First-principles data

formula	space group	case	method	remark	result
S₅Te₃Ti₂W₂	Cm	-	PET-OMat-S (machine-learned potential)	doubtful: it includes the strain energy of another functional's geometry	formation energy -0.7 eV/atom
yttrium niobate	P2/c	(001) facet, 10.5 Å thick film	PBEsol	-	E_surf 1.0 J/m²